Calculated properties

Within SevenNet-0 (machine-learned potential), Nb2V3Fe (space group R-3m) (remark: without LO-TO splitting) is found to have a highest Γ-point phonon frequency of 276 cm^-1. NaNi2Ga (space group P6_3/mmc) was studied in PBEsol (remark: without LO-TO splitting), where its highest Γ-point phonon frequency equals 292 cm^-1. Within SevenNet-l3i5 (machine-learned potential), Gd2NBi (space group P4/nmm) (remark: without LO-TO splitting) is found to have a highest Γ-point phonon frequency of 484 cm^-1. IrCu7 (space group P4/mmm) was studied in PBEsol (remark: without LO-TO splitting), where its highest Γ-point phonon frequency equals 254 cm^-1. Within HSE06+D3(BJ), C2Cl4N3P (space group Cmcm) (pressure: 8 GPa) (remark: without LO-TO splitting) is found to have a highest Γ-point phonon frequency of 1633 cm^-1. C8H6Br2N2 (space group Pca21) was studied in PET-MAD-S 1.6+D3(BJ) (machine-learned potential) (remark: without LO-TO splitting), where its highest Γ-point phonon frequency equals 3387 cm^-1. CoCu2In3 (space group P-3m1) was studied in PBEsol (remark: without LO-TO splitting), where its highest Γ-point phonon frequency equals 175 cm^-1. Sc5Hf3As8 (space group R-3m) was studied in SevenNet-l3i5 (machine-learned potential) (remark: without LO-TO splitting), where its highest Γ-point phonon frequency equals 226 cm^-1. LuNbS4 (space group C2/c) was studied in SevenNet-0 (machine-learned potential) (remark: without LO-TO splitting), where its highest Γ-point phonon frequency equals 425 cm^-1. NbCrPt6 (space group P-6m2) was studied in MACE-MPA-0 (machine-learned potential) (remark: without LO-TO splitting), where its highest Γ-point phonon frequency equals 173 cm^-1. Nb2WMo (space group Fm-3m) was studied in SevenNet-l3i5 (machine-learned potential) (remark: without LO-TO splitting), where its highest Γ-point phonon frequency equals 167 cm^-1. Within MACE-MPA-0 (machine-learned potential), Ga3InN2As2 (space group Pm) (remark: without LO-TO splitting) is found to have a highest Γ-point phonon frequency of 438 cm^-1.